Simulation summary

* unsupported 8-cation-layer (011) slab cleaved from ferroelectric o-Hf0.5Zr0.5O2 (Pca21), 2 H2O adsorbed for every 37 Å² of each face, alternately stacked Hf and Zr planes, polar direction parallel to c: PBEsol on r2SCAN+rVV10 geometries (remark: the same calculation in r2SCAN+rVV10 missed its lab check; includes the effect of the field from its faces' net charge; the bare film is only metastable; it may have no barrier to the lower form; only metastable) E_ads per H2O on the clean slab (negative if exothermic) -1.580 eV
* gaseous Mo(MeCp)(NO), name: (methylcyclopentadienyl)(nitrosyl)molybdenum: binary-encounter-Bethe (BEB) theory on G0W0 levels//ωB97X-D3(BJ) (remark: not checked against measurements; a ground state's spin is unsure) Maxwell-averaged electron ionisation rate coefficient ⟨σv⟩ at T_e = 2 eV 1.9e-15 m³/s, Maxwell-averaged electron ionisation rate coefficient ⟨σv⟩ at T_e = 3 eV 1e-14 m³/s, Maxwell-averaged electron ionisation rate coefficient ⟨σv⟩ at T_e = 5 eV 4.7e-14 m³/s, Maxwell-averaged electron ionisation rate coefficient ⟨σv⟩ at T_e = 10 eV 2e-13 m³/s